Relaxed structures from a DFT study of Ag at the Σ5 (001) twist grain boundary in fcc Rh

They can include metastable forms and reference structures, such as a clean host or a free molecule. Learned potentials proposed many of the starting structures, and made any amorphous part.

A bicrystal and its third vector (AgRh149), relaxed in r2SCAN:
150
Lattice="6.0093 6.0093 0.001 -6.0093 6.0093 0.0002 -1.7928 2.9933 29.0343" pbc="T T T"
Rh 1.198 3.61 0.055
Rh 1.198 9.62 0.053
Rh -1.804 6.613 1.849
Rh 4.205 6.613 1.849
Rh 0.623 1.819 2.098
Rh -0.587 4.187 2.097
Rh -4.23 5.394 2.094
Rh 1.779 5.394 2.097
Rh 0.624 7.829 2.098
Rh -3.02 9.036 2.098
Rh 2.99 9.036 2.099
Rh -0.587 10.196 2.098
Rh -1.206 2.393 3.914
Rh -2.401 4.823 3.917
Rh 3.61 4.822 3.917
Rh -0.014 6.014 3.917
Rh -3.595 7.208 3.917
Rh 2.414 7.208 3.917
Rh -1.206 8.402 3.914
Rh -0.013 12.023 3.918
Rh 1.203 3.608 3.954
Rh 1.203 9.616 3.953
Rh 0.6 1.795 5.827
Rh -0.609 4.21 5.827
Rh -4.205 5.418 5.829
Rh 1.804 5.417 5.83
Rh -1.803 6.611 5.827
Rh 4.205 6.61 5.828
Rh 0.599 7.805 5.827
Rh -2.997 9.013 5.828
Rh 3.011 9.013 5.828
Rh -0.61 10.219 5.827
Rh -1.196 2.404 7.721
Rh 1.196 3.607 7.732
Rh -2.412 4.803 7.726
Rh -0.001 6.011 7.73
Rh -3.599 7.22 7.731
Rh 2.409 7.219 7.728
Rh -1.196 8.414 7.726
Rh 1.195 9.616 7.734
Rh -2.411 10.811 7.73
Rh 0 12.018 7.727
Rh -0.598 4.213 9.63
Rh -4.207 5.41 9.628
Rh 1.803 5.41 9.629
Rh -1.804 6.604 9.627
Rh 4.202 6.606 9.626
Rh -5.405 7.808 9.631
Rh 0.607 7.812 9.633
Rh -3.012 9.015 9.633
Rh 3 9.02 9.631
Rh -0.602 10.225 9.633
Rh -1.205 2.404 11.507
Rh 1.199 3.617 11.539
Rh -2.413 4.807 11.536
Rh 0.013 6.004 11.542
Rh -3.614 7.197 11.541
Rh 2.405 7.2 11.536
Rh -1.204 8.413 11.521
Rh 1.209 9.629 11.545
Rh -2.416 10.826 11.543
Rh 0.01 12.022 11.536
Rh -1.796 6.6 13.344
Rh 0.613 7.818 13.342
Rh -3.017 9.008 13.344
Rh -0.609 10.229 13.344
Rh -0.62 4.19 13.369
Rh 4.224 6.63 13.371
Rh -5.426 7.83 13.37
Rh 3.021 8.998 13.37
Rh -4.206 5.41 13.611
Rh 1.803 5.409 13.612
Rh -1.199 2.404 15.42
Ag -1.198 8.414 15.389
Rh -2.427 5.937 15.649
Rh 1.278 7.183 15.647
Rh 0.035 10.887 15.649
Rh 0.008 4.835 15.674
Rh -4.775 7.209 15.672
Rh -3.672 9.643 15.652
Rh 2.381 9.618 15.677
Rh -2.4 11.989 15.676
Rh -1.799 4.192 17.496
Rh -4.202 5.408 17.528
Rh 1.806 5.408 17.529
Rh -0.594 6.61 17.504
Rh -2.999 7.809 17.505
Rh 3.023 7.81 17.497
Rh -5.417 9.013 17.497
Rh 0.606 9.014 17.505
Rh -1.801 10.214 17.506
Rh -0.595 12.631 17.496
Rh -1.195 2.402 19.416
Rh -0.001 4.8 19.409
Rh -2.388 6.013 19.407
Rh -4.808 7.214 19.409
Rh 1.203 7.218 19.408
Rh -1.195 8.412 19.402
Rh -3.597 9.604 19.406
Rh 2.415 9.609 19.407
Rh -0.006 10.811 19.408
Rh -2.393 12.024 19.409
Rh -1.808 4.203 21.303
Rh -4.202 5.408 21.308
Rh 1.807 5.408 21.309
Rh -0.59 6.607 21.31
Rh -3 7.804 21.304
Rh 3.011 7.799 21.305
Rh -5.405 9.022 21.305
Rh 0.606 9.018 21.306
Rh -1.803 10.215 21.305
Rh -0.586 12.619 21.309
Rh 0.011 4.807 23.21
Rh -2.398 6.001 23.207
Rh -4.802 7.217 23.209
Rh 1.207 7.217 23.209
Rh -7.213 8.412 23.205
Rh -1.203 8.412 23.204
Rh -3.6 9.613 23.205
Rh 2.41 9.612 23.206
Rh 0.012 10.816 23.209
Rh -2.397 12.01 23.21
Rh -1.789 4.206 25.106
Rh -4.203 5.414 25.11
Rh -0.598 6.608 25.105
Rh -2.998 7.805 25.104
Rh 3.012 7.804 25.107
Rh -5.412 9.01 25.107
Rh 0.598 9.008 25.106
Rh -1.787 10.217 25.106
Rh -4.203 11.424 25.111
Rh -0.597 12.618 25.106
Rh 0.002 4.818 27.019
Rh -2.386 6.013 27.019
Rh -4.814 7.205 27.018
Rh 1.194 7.206 27.019
Rh -7.201 8.398 27.02
Rh -1.192 8.399 27.021
Rh -3.598 9.612 26.982
Rh 2.41 9.612 26.983
Rh 0.002 10.827 27.019
Rh -2.386 12.021 27.02
Rh -1.813 4.183 28.838
Rh -4.179 5.39 28.834
Rh -3.02 7.824 28.84
Rh 2.988 7.824 28.84
Rh -5.387 9.034 28.838
Rh 0.621 9.035 28.839
Rh -1.813 10.192 28.839
Rh -4.179 11.4 28.835

A bicrystal and its third vector (AgRh74), relaxed in r2SCAN:
75
Lattice="6.0093 0 0 0 6.0093 0.0016 -1.795 2.998 29.0599" pbc="T T T"
Rh 1.203 3.609 0.054
Rh 4.205 0.607 1.85
Rh 0.625 1.822 2.098
Rh 2.992 3.029 2.098
Rh 5.425 4.189 2.099
Rh 1.782 5.397 2.097
Rh 2.416 1.202 3.918
Rh 4.805 2.395 3.915
Rh 3.611 4.825 3.918
Rh -0.011 6.016 3.917
Rh 1.205 3.61 3.954
Rh 4.208 0.604 5.827
Rh 0.601 1.799 5.828
Rh 3.014 3.006 5.828
Rh 5.402 4.213 5.828
Rh 1.807 5.421 5.828
Rh 2.411 1.213 7.729
Rh 4.816 2.408 7.723
Rh 1.198 3.61 7.733
Rh 3.6 4.807 7.728
Rh 0.002 6.012 7.729
Rh 0.606 1.803 9.633
Rh 3.003 3.012 9.633
Rh 5.412 4.215 9.633
Rh 1.805 5.413 9.628
Rh 4.205 6.611 9.628
Rh 2.404 1.193 11.536
Rh 4.807 2.407 11.524
Rh 1.205 3.621 11.541
Rh 3.598 4.813 11.538
Rh 0.012 6.014 11.538
Rh 0.612 1.81 13.351
Rh 2.997 3.006 13.353
Rh -0.604 4.219 13.352
Rh 4.212 6.606 13.354
Rh 1.803 5.415 13.618
Ag 4.81 2.411 15.406
Rh 2.328 3.63 15.673
Rh 0.02 4.893 15.671
Rh 3.592 5.938 15.673
Rh 1.281 7.203 15.671
Rh 0.604 3.016 17.532
Rh 4.203 4.213 17.532
Rh 1.804 5.415 17.549
Rh -0.593 6.617 17.531
Rh 3.007 7.814 17.533
Rh -1.198 2.41 19.434
Rh 2.414 3.606 19.432
Rh -0.005 4.806 19.434
Rh 3.615 6.025 19.434
Rh 1.197 7.223 19.434
Rh 0.603 3.02 21.33
Rh 4.2 4.212 21.329
Rh 1.804 5.416 21.334
Rh -0.589 6.617 21.335
Rh 3.008 7.808 21.33
Rh -1.205 2.41 23.23
Rh 2.407 3.611 23.231
Rh 0.01 4.815 23.235
Rh 3.61 6.009 23.234
Rh 1.205 7.224 23.235
Rh 0.595 3.007 25.131
Rh 4.219 4.214 25.131
Rh 1.804 5.422 25.138
Rh -0.6 6.616 25.131
Rh 3.01 7.812 25.131
Rh 2.409 3.61 27.008
Rh 0 4.825 27.044
Rh 3.621 6.02 27.045
Rh 1.193 7.213 27.044
Rh -1.194 8.406 27.047
Rh 0.62 3.033 28.863
Rh 4.195 4.189 28.865
Rh 1.828 5.398 28.86
Rh 2.986 7.831 28.866
